crystal, system, functional, remark, result
"protolysis of Rh(C4H6)Cp with HBr in the gas phase, yielding Rh(CH₂CHCHCH₂)Br + CpH", -, PBE0-D3(BJ)//ωB97X-D3(BJ), the same calculation in ωB97M-V missed its lab check on activation energies; the saddle lies below the separated products, enthalpic barrier at 298 K from infinitely separated reactants along the singlet reaction path 67.5 kJ/mol
gas-phase protolysis TaH3Cp2 + CH3CH2OH → TaH3(CH3CH2O)Cp + CpH, -, ωB97M-V//ωB97X-D3(BJ), "this method missed its lab check on activation energies; part of the path wasn't followed, so the barrier may be higher", enthalpic barrier at 298 K from infinitely separated reactants along the singlet reaction path 134.5 kJ/mol
gas-phase reaction SiHCl₃ + CH₃CH₂OH → SiCl₃OCH₂CH₃ + H₂, -, r2SCAN-D4//ωB97X-D3(BJ), the same calculation in ωB97M-V missed its lab check on activation energies, enthalpic barrier at 298 K from infinitely separated reactants along the singlet reaction path 95.5 kJ/mol
the gas-phase protolysis SiH2I2 + HBr → SiH2BrI + HI, -, ωB97M-V//ωB97X-D3(BJ), this method missed its lab check on activation energies, enthalpic barrier at 298 K from infinitely separated reactants along the singlet reaction path 144.8 kJ/mol
gas-phase ligand exchange Ti(CH₃CH(CH₃)O)4 + Si₂H₆ → TiH(CH₃CH(CH₃)O)3 + CH₃CH(CH₃)OSiH₂SiH₃, -, PBE0-D3(BJ)//ωB97X-D3(BJ), not checked against measurements; the saddle lies below the separated products, enthalpic barrier at 298 K from infinitely separated reactants along the singlet reaction path 38.1 kJ/mol
gas-phase oxidative addition WCp2 + Cl2 → WCp2Cl2, -, ωB97M-V//ωB97X-D3(BJ), this method missed its lab check on activation energies; spin-contaminated; strong spin-orbit coupling is left out, enthalpic barrier at 298 K from infinitely separated reactants along the singlet reaction path 7.8 kJ/mol
gas-phase abstraction MoO2(acac)2 + CH3 → MoO2(CH3C(O)CHC(CH2)O)(acac) + CH4, acac: acetylacetonate, PW6B95-D3(BJ)//ωB97X-D3(BJ), the same calculation in ωB97M-V missed its lab check on activation energies, ΔH‡(298 K) relative to separated reactants on the doublet surface 22.9 kJ/mol
gas-phase oxidative addition IrCp + CH3OH → IrH(CH3O)Cp, -, ωB97M-V//ωB97X-D3(BJ), this method missed its lab check on activation energies; strong spin-orbit coupling is left out, activation enthalpy at 298 K relative to the separated reactants on the triplet surface -40.9 kJ/mol